Computed values

crystal, symmetry, system, method, remark, result, experimental value
orthorhombic MgGeN2, Pna21, -, PBEsol, -, formation enthalpy -0.67 eV atom⁻¹, -
Pr2PdGa7, P-4m2, (110) surface, PBEsol, -, electron work function 3.84 eV, -
Fe3Co4, #139, (112)-oriented surface, r²SCAN, -, electron work function 4.46 eV, -
HfTi3N, #6, -, r²SCAN, -, formation enthalpy -0.83 eV atom⁻¹, -
RbTaS5, #14, -, r2SCANh, -, magnetic moment per atom 0.00 μ_B/atom, -
YAG (yttrium aluminium garnet), -, -, HSE06, -, theoretical E_g 6.26 eV, "band gap 6.5 eV (garnet, 298 K)"
MgHgCd2Se4, #121, -, r2SCAN+rVV10, -, B_0 53 GPa, -
Zr6Tc5Au, P-3m1, -, r²SCAN, -, calculated density 9.52 g/cc; formation energy ΔE_cp relative to the most competing phases 21 meV atom⁻¹; cohesive energy per atom 6.20 eV atom⁻¹; total DOS at the Fermi energy 0.55 per eV per atom, -
Sr2CuCoN2, #136, (101)-oriented surface, r²SCAN, -, surface energy per unit area 1.09 J/m², -
Ti2TaSn, Cmcm, -, "Eliashberg theory (on r2SCAN's linear response, with PBEsol's spin-orbit correction)", -, "Sommerfeld coefficient γ (r2SCAN, SOC-corrected where applicable) 12.61 mJ/(mol K²); anisotropic Eliashberg Tc with the r2SCAN functional (incl. SOC correction, if any) 1.3 K; r2SCAN e-ph coupling parameter λ (incl. SOC correction, if any) 0.49; T_c (iso. Eliashberg, r2SCAN, incl. any SOC correction) 1.2 K; superconducting gap variation across the Fermi surface (r2SCAN, SOC-corrected where applicable) 30 %; r2SCAN London penetration depth λ_L in the clean limit, including any SOC correction 81 nm", -
Rh5Pt2, #139, -, "the Boltzmann equation for a metal (r2SCAN, scaled by Ziman's formula, with PBEsol's spin-orbit correction)", -, "r2SCAN Ziman electron-phonon resistivity at 77 K, SOC-corrected where applicable 1.55 μΩ·cm", -
Fe4Ni5, #139, (301)-oriented surface, r²SCAN, -, surface energy per unit area 2.18 J/m², -
Pb2Ti3O8, Cmc21, (010) surface, r²SCAN, -, surface energy per unit area 0.21 J/m², -
Ag2GaAlO4, #164, -, HSE06, -, "κ_L along the highest-κ_L direction (BTE, HSE06, 300 K) 26.05 W/m·K", -
defect chalcopyrite zinc gallium sulfide, -, -, "HSE06 with spin-orbit coupling where it matters, over all directions", -, electron band mass 0.26 m0, -
ScGaN2, #26, (130)-oriented surface, r²SCAN, -, surface energy per unit area 1.63 J/m², -
Cu2SiSe3, Cc, "temperature: 300, mass of: Si, mass: 72.6", "Boltzmann equation in the hybrid HSE06, with Si's mass set to 72.6", -, "proportion of lattice thermal conductivity due to interband phonon tunnelling at 300 K (Boltzmann transport, HSE06, modified mass for one element) 8.62 %; relative contribution of four-phonon processes to the scattering of heat-carrying modes at 300 K, from the HSE06 Boltzmann transport equation with the atomic mass of one element modified 15.0 %; κ_L-weighted median phonon MFP at 300 K (HSE06 BTE, one element's atomic mass modified) 69.4 nm; κ_lat(300 K) along the a axis from the BTE with HSE06 force constants and mass substitution on one element 1.99 W/m·K; lattice thermal conductivity along the b axis at 300 K from the Boltzmann transport equation in HSE06 with the atomic mass of one element changed 1.96 W/m·K; c-axis κ_L at 300 K (HSE06, phonon BTE, one element's mass modified) 2.21 W/m·K", -
In2GaS4, #227, -, r²SCAN, -, B_0 69 GPa, -
MoO(PO4), #85, -, r2SCAN+rVV10, without scattering by spins, "lattice thermal conductivity along the a axis at 300 K from the Boltzmann transport equation with r2SCAN 13.06 W/m·K; BTE-calculated b-direction phonon thermal conductivity κ_ph at 300 K in r2SCAN 13.06 W/m·K; r2SCAN BTE lattice thermal conductivity along c at 300 K 5.64 W/m·K; average lattice thermal conductivity κ_L at 300 K without isotope scattering (Boltzmann transport equation, r2SCAN) 10.76 W/m·K; vdW-corrected r2SCAN phonon thermal conductivity κ_ph in the direction of best heat conduction at 300 K 13.1 W/m·K", -
TiCuSn, #186, (10-12)-oriented surface, r2SCAN+rVV10, -, surface energy per unit area 1.54 J/m², -
TlSbF6, R-3m, -, HSE06, -, theoretical minimum direct band gap 5.66 eV, -
AgMgGaTe3, #8, -, r²SCAN, -, "phonon thermal conductivity κ_ph in the direction where it is highest, from the Boltzmann equation with r2SCAN at 300 K 2.74 W/m·K", -
Ti5VC5, C2/m, -, r²SCAN, -, "Drude plasma frequency calculated with r2SCAN 3.27 eV; r2SCAN resistivity of a square wire of width 8 nm at 300 K 49.0 μΩ·cm; r2SCAN electron-phonon resistivity at 77 K in the Ziman approximation 1.95 μΩ·cm; τ_Drude (300 K, r2SCAN) 13.9 fs; phonon-limited TCR at 300 K 0.493 % per K; resistivity anisotropy ρ_max/ρ_min (r2SCAN) 1.26", -
Rh (metallic rhodium), #225, -, r²SCAN, -, formation enthalpy 0.00 eV atom⁻¹, -
Li2VF6, P42/mnm, -, r²SCAN, -, calculated density 3.20 g/cc; formation energy ΔE_cp relative to the most competing phases -36 meV atom⁻¹; cohesive energy per atom 4.66 eV atom⁻¹, -
Sc4PtGa3, #25, (001)-oriented surface, r²SCAN, -, surface energy per unit area 1.08 J/m², -
Ba3Sc2O5Br2, I4/mmm, -, HSE06+D3, -, magnetic moment per atom 0.00 μ_B/atom, -
Ga8SbAs7, #216, -, phonons at Γ and the response to a field (r2SCAN), -, static dielectric constant ε_s (AMSET input) 14.4; effective energy of the polar optical phonons 34 meV, -
NaAgCd2F6, #26, -, r2SCAN+rVV10, -, atomic volume 14.0 A^3/atom, -
Fe7C3, #186, -, r²SCAN, -, formation enthalpy 0.20 eV atom⁻¹, -
Hf4MoIr3, #229, (321)-oriented surface, r²SCAN, -, surface energy per unit area 2.37 J/m², -
LaHfSbO6, #149, -, phonons at Γ and the response to a field (r2SCAN), -, static dielectric constant ε_s (AMSET input) 16.7; effective energy of the polar optical phonons 57 meV, -